* cubic Ag4TeO4S in P213, iron substitutional on silver (6-fold site), substitution level 1/16: OFR2 (remark: doubtful: the moment doesn't fit the electron count, so bands are partly filled on this k-mesh) theoretical largest spacing between adjacent energy levels near the Fermi level 0.517 eV, theoretical E_LUMO − E_HOMO 0.000 eV
* tetragonal ScZrRh6 in P4/mmm, neutral vacancy on the scandium sublattice, pure-element reservoirs, 32-atom supercell: r2SCAN+SOC (remark: doubtful: it includes the strain energy of another functional's geometry) E_f 4.72 eV
* Ni3Pt5Pd6Al2 in C2: HSEsol (remark: doubtful: it includes the strain energy of another functional's geometry) ΔE_mix vs. I4/mmm Pt4Pd3Al and I4/mmm Ni4Pd3Al -74.21 meV/atom
* Rh4Al in I4/m: PBEsol second-order elastic constant C33 357.6 GPa, second-order elastic constant C44 157.7 GPa, Hill-averaged Poisson ratio 0.299
* monoclinic NiPdTi2 in Pm: PBEsol mass per unit volume 7.677 g/cm^3, average nearest-neighbor distance 2.596 angstrom, mean interatomic distance between nickel and its 11 nearest neighbouring atoms 2.681 angstrom, mean interatomic distance between palladium and its 11 nearest neighbouring atoms 2.681 angstrom
* (101) tetragonal Mn3Co7 surface in P4/mmm, 9.6 Å thin film: PBEsol (remark: not the ground state; doubtful) WF 4.45 eV
* (11-20) hexagonal ZrCuGa surface in P-6m2, 6.2 Å thin film: r2SCAN+D3(BJ)-ATM (remark: doubtful: it includes the strain energy of another functional's geometry) surface energy 2.17 J/m^2
* rhombohedral Ba3NiO4 in R-3c, arsenic substitutional on oxygen (next to 1 Ni), substitution level 1/16: TM M_tot per cell 7 Bohr magnetons, largest single-site spin moment (m_max) 1.355 Bohr magnetons
* tetragonal Ta8Cr in I4/mmm: r2SCAN density of states within about 0.4 eV of the Fermi energy 1.203 states/eV per atom
* SrCaCr2O8 in I-4m2: PBEsol atomic volume 14.4 Å3/atom
* (101) tetragonal Mg5Pt3 surface in I4/mcm, 11.7 Å thin film: HSE06 theoretical energy gap 0.00 eV
* orthorhombic LaAuCu2 in Cmcm: TM density of states within about 0.4 eV of the Fermi energy 0.546 states/eV per atom
* Mg2SeTe in R3m, Bi substituting for Se, 1 in 16: HSE06 (remark: doubtful) theoretical largest spacing between adjacent energy levels near the Fermi level 1.231 eV
* Cu4C4N4SeS3 in Cm: PET-OMAD-S (machine-learned potential) atomic volume 17.2 Å3/atom
* monoclinic Hf4Ti2Al3C3 in C2/c, neutral vacancy on the carbon sublattice (site 1 of 2), pure-element reservoirs, 24-atom supercell: LDA (remark: doubtful: it includes the strain energy of another functional's geometry) E_f 3.47 eV
* orthorhombic PbSn2S2Se in Cmc21: PBEsol electron band mass 0.31 m_0
* (110) cubic CoFe surface in Pm-3m, 5.9 Å thin film: HSE06 density of states within about 0.2 eV of the Fermi energy 0.154 states/eV per atom, near-EF spin polarization 16.43 %, largest single-site spin moment (m_max) 3.348 Bohr magnetons
* 21R-SiC, manganese substitutional on silicon (site 1 of 7), dopant: Mn, 3.57%: PBEsol theoretical largest spacing between adjacent energy levels near the Fermi level 0.677 eV, theoretical E_LUMO − E_HOMO 0.000 eV; vs experimental value: undoped SiC (21R, R3m): band gap 2.86 eV (4.2 K, indirect, exciton gap (exciton binding energy not added))
* tetragonal TaNb9 in P4/mmm: HISS density of states within about 0.2 eV of the Fermi energy 1.208 states/eV per atom
* cubic AgIn2 in Fm-3m, neutral nitrogen interstitial, 24-atom simulation cell: MS-PBEl density of states within about 0.4 eV of the Fermi energy 0.364 states/eV per atom
* (100) tetragonal Ce2Pd2Cd surface in P4/mbm, 7.7 Å thin film: SevenNet-0 (machine-learned potential) surface energy 0.85 J/m^2
* GdSbO4 in P2/c: HLE17 net magnetization 1.17 Bohr magnetons per atom
* trigonal Sc2C in P-3m1, silver substitutional on scandium, dopant: Ag, 12.5%: HSE06 density of states within about 0.4 eV of the Fermi energy 0.245 states/eV per atom
* rhombohedral Ba2PrSbO6 in R-3: HSE06 largest single-site spin moment (m_max) 1.886 Bohr magnetons